Simulation summary

* Ag (space group Fm-3m), in tension along [110], other stresses relaxed: r²SCAN d(Ag–Ag) (most elongated Ag–Ag bond, tensile strain ε = 0%) 2.903 Å, d(Ag–Ag) (most elongated Ag–Ag bond, tensile strain ε = 1%) 2.932 Å, d(Ag–Ag) (most elongated Ag–Ag bond, tensile strain ε = 2.5%) 2.976 Å, d(Ag–Ag) (most elongated Ag–Ag bond, tensile strain ε = 5%) 3.049 Å, d(Ag–Ag) (most elongated Ag–Ag bond, tensile strain ε = 6.2%) 3.085 Å, d(Ag–Ag) (most elongated Ag–Ag bond, tensile strain ε = 6.9%) 3.103 Å